When 1T-HfS2 (space group P-3m1) is calculated with DFT-LDA (remark: doubtful: it includes the strain energy of another functional's geometry), the formation energy is -1.7 eV/atom.

When Cd3In2SnO8 (space group Cm) is calculated with DFT-LDA, the formation energy is -1.6 eV/atom.